[transition-state theory on r²SCAN+rVV10] a single Ir adatom at a B step (with a triangular microfacet), with Cu in every second site of its edge, of Ir(111) (remark: this method missed its lab check on barriers; the adatom is metastable, as it's lower once it enters or rearranges the surface; the added element's arrangement is assumed): periphery-diffusion hopping rate per path along the foot of the step at 25 °C = 2.4 s⁻¹, periphery-diffusion hopping rate per path along the foot of the step at 100 °C = 580 s⁻¹, periphery-diffusion hopping rate per path along the foot of the step at 250 °C = 290000 s⁻¹, periphery-diffusion hopping rate per path along the foot of the step at 400 °C = 9.3e+06 s⁻¹
[transition-state theory on PBEsol] a single W adatom at a B step (with a triangular microfacet) of Rh(111) (remark: the same calculation in r2SCAN+rVV10 missed its lab check on barriers; the adatom is metastable, as it's lower once it enters or rearranges the surface): periphery-diffusion hopping rate per path along the foot of the step at 25 °C = 14 s⁻¹, periphery-diffusion hopping rate per path along the foot of the step at 100 °C = 2400 s⁻¹, periphery-diffusion hopping rate per path along the foot of the step at 250 °C = 840000 s⁻¹, periphery-diffusion hopping rate per path along the foot of the step at 400 °C = 2.1e+07 s⁻¹
[transition-state theory on RPBE with PBEsol's prefactor] a single Ru adatom at a B step (with a triangular microfacet), with Al in every third site of its edge, of Ru(0001) (remark: the same calculation in r2SCAN+rVV10 missed its lab check on barriers; functionals disagree on its spin; the added element's arrangement is assumed): periphery-diffusion hopping rate per path along the foot of the step at 25 °C = 69 s⁻¹, periphery-diffusion hopping rate per path along the foot of the step at 100 °C = 8200 s⁻¹, periphery-diffusion hopping rate per path along the foot of the step at 250 °C = 1.9e+06 s⁻¹, periphery-diffusion hopping rate per path along the foot of the step at 400 °C = 3.9e+07 s⁻¹
[transition-state theory on RPBE with r²SCAN+rVV10's prefactor] single Cu adatom at a B-type step on Cu(111) with Al in every other edge site (remark: the same calculation in r2SCAN+rVV10 missed its lab check on barriers; the added element's arrangement is assumed): periphery-diffusion hopping rate per path along the foot of the step at 25 °C = 6.4e+06 s⁻¹, periphery-diffusion hopping rate per path along the foot of the step at 100 °C = 8.5e+07 s⁻¹, periphery-diffusion hopping rate per path along the foot of the step at 250 °C = 1.6e+09 s⁻¹, periphery-diffusion hopping rate per path along the foot of the step at 400 °C = 8.3e+09 s⁻¹
[transition-state theory on r²SCAN+rVV10] isolated Cu adatom at the B-type step (triangular microfacet) on Au(111) (remark: this method missed its lab check on barriers): periphery-diffusion hopping rate per path along the foot of the step at 25 °C = 1.1e+08 s⁻¹, periphery-diffusion hopping rate per path along the foot of the step at 100 °C = 7.9e+08 s⁻¹, periphery-diffusion hopping rate per path along the foot of the step at 250 °C = 7.7e+09 s⁻¹, periphery-diffusion hopping rate per path along the foot of the step at 400 °C = 2.7e+10 s⁻¹
[transition-state theory on r²SCAN+rVV10 with RPBE's prefactor] single adatom of Ru at a step of type A (square microfacet) on Ni(111) (remark: this method missed its lab check on barriers): periphery-diffusion hopping rate per path along the foot of the step at 25 °C = 290000 s⁻¹, periphery-diffusion hopping rate per path along the foot of the step at 100 °C = 7.7e+06 s⁻¹, periphery-diffusion hopping rate per path along the foot of the step at 250 °C = 3.2e+08 s⁻¹, periphery-diffusion hopping rate per path along the foot of the step at 400 °C = 2.6e+09 s⁻¹
[transition-state theory on r²SCAN+rVV10 with PBEsol's prefactor] isolated Co adatom at the B-type step (triangular microfacet) on Pt(111) (remark: this method missed its lab check on barriers; the slab's magnetism may be an artefact): periphery-diffusion hopping rate per path along the foot of the step at 25 °C = 1.3e+06 s⁻¹, periphery-diffusion hopping rate per path along the foot of the step at 100 °C = 2.1e+07 s⁻¹, periphery-diffusion hopping rate per path along the foot of the step at 250 °C = 5.3e+08 s⁻¹, periphery-diffusion hopping rate per path along the foot of the step at 400 °C = 3.1e+09 s⁻¹
[transition-state theory on RPBE with r²SCAN+rVV10's prefactor] single Ta adatom at a close-packed step on the Mo(110) surface (remark: the same calculation in r2SCAN+rVV10 missed its lab check on barriers): periphery-diffusion hopping rate per path along the foot of the step at 25 °C = 110 s⁻¹, periphery-diffusion hopping rate per path along the foot of the step at 100 °C = 12000 s⁻¹, periphery-diffusion hopping rate per path along the foot of the step at 250 °C = 2.8e+06 s⁻¹, periphery-diffusion hopping rate per path along the foot of the step at 400 °C = 5.7e+07 s⁻¹
[transition-state theory on RPBE with r²SCAN+rVV10's prefactor] single Ru adatom at a close-packed step on the W(110) surface (remark: the same calculation in r2SCAN+rVV10 missed its lab check on barriers): periphery-diffusion hopping rate per path along the foot of the step at 25 °C = 31 s⁻¹, periphery-diffusion hopping rate per path along the foot of the step at 100 °C = 5000 s⁻¹, periphery-diffusion hopping rate per path along the foot of the step at 250 °C = 1.7e+06 s⁻¹, periphery-diffusion hopping rate per path along the foot of the step at 400 °C = 4.1e+07 s⁻¹
[transition-state theory on RPBE with r²SCAN+rVV10's prefactor] single Ag adatom at an A-type step on Ag(111) (remark: the same calculation in r2SCAN+rVV10 missed its lab check on barriers): periphery-diffusion hopping rate per path along the foot of the step at 25 °C = 6.6e+08 s⁻¹, periphery-diffusion hopping rate per path along the foot of the step at 100 °C = 3.5e+09 s⁻¹, periphery-diffusion hopping rate per path along the foot of the step at 250 °C = 2.3e+10 s⁻¹, periphery-diffusion hopping rate per path along the foot of the step at 400 °C = 6.6e+10 s⁻¹